DFT results

At the DFT-r2SCAN level, ScGa2 (No. 74) (remark: without LO-TO splitting) shows an ω_max(Γ) of 239 cm⁻¹.
According to DFT-r2SCAN, Cs2RuO4 (Pnma) has an isochoric specific heat capacity (298 K) of 0.341 kJ/(kg K).
At the DFT-r2SCAN level, GaPSeS3 (No. 1) (remark: signs depend on the cell's orientation) shows a piezoelectric coefficient d21 of 1.1 pC/N, a piezoelectric coefficient d22 of 1.7 pC/N, a piezoelectric coefficient d23 of -1.0 pC/N, a piezoelectric coefficient d24 of 0.6 pC/N, a piezoelectric coefficient d25 of 1.4 pC/N and a piezoelectric coefficient d26 of 1.3 pC/N.
At the r2SCAN+U level, AgNiF6 (No. 14) shows a root mean square displacement (RMSD) of F along the crystallographic a axis at 298 K of 0.110 Å, a r.m.s. amplitude of vibration of fluorine parallel to the b axis at 298 K of 0.112 Å and a u_rms of F along c at 298 K of 0.112 Å.
According to HSE06 with spin–orbit coupling, free holes in TlScSe2 (No. 166) has a maximum PF/τ at room temperature of 2.6 ×10¹⁰ W/(m K² s), a maximum PF/τ at 600 K of 7.0 ×10¹⁰ W/(m K² s) and a maximum PF/τ at 900 K of 13 ×10¹⁰ W/(m K² s).
According to r2SCAN+rVV10, GeSiSe3 (No. 162) (at 300 K) has a κ-weighted median phonon group velocity for transport along the least conductive direction of 1.5 km s⁻¹ and a median heat-carrier lifetime in the least thermally conductive direction of 29 ps.
At the PBEsol with spin–orbit coupling level, shandite Rh3Tl2S2 shows a room-temperature resistivity of 100.0 uOhm cm.
At the HSE06 with spin–orbit coupling level, electrons in K2UGeO6 (P42/m) (remark: The electrons are so heavy that they may hop rather than move in bands, which the calculation assumes) shows a Seebeck coefficient at room temperature and a carrier concentration of 1e+18 cm⁻³ of -784 μV K⁻¹, a Seebeck coefficient at room temperature and a carrier concentration of 1e+19 cm⁻³ of -586 μV K⁻¹, a Seebeck coefficient at room temperature and a carrier concentration of 1e+20 cm⁻³ of -387 μV K⁻¹ and a Seebeck coefficient at room temperature and a carrier concentration of 1e+21 cm⁻³ of -182 μV K⁻¹.
According to DFT-r2SCAN, Nb4Ni2N (No. 227) has a one-dimensional rms displacement of Nb atoms at 0 K of 0.033 Å, a one-dimensional rms displacement of Ni atoms at 0 K of 0.041 Å and a one-dimensional rms displacement of N atoms at 0 K of 0.049 Å.
At the DFT-r2SCAN level, PtSiS (No. 29) (at 600 K) shows a single-grain lattice thermal conductivity κ_l (a axis, 100 nm grain) of 9.0 W/(m K), a lattice thermal conductivity along the b axis within a single 100 nm grain of 6.3 W/(m K) and a grain-interior phonon thermal conductivity parallel to c at 100 nm grain size of 9.7 W/(m K).
At the r2SCAN+rVV10 level, FeTaTe3 (No. 11) (at 300 K) shows a cubic force at classical thermal amplitudes (% of harmonic) of 18, a percentage of the inverse lifetime of heat-carrying phonons due to four-phonon collisions of 4 and a coherence contribution to lattice thermal conductivity in percent of 1.
At the DFT-HSE06 level, MnGeF4 (No. 31) shows a high-frequency dielectric constant of 2.50, a n of 1.58, an optical birefringence of 0.010, a below-gap reflectance of 0.051 and an electronic polarisability of 7.08 Å³ per formula unit.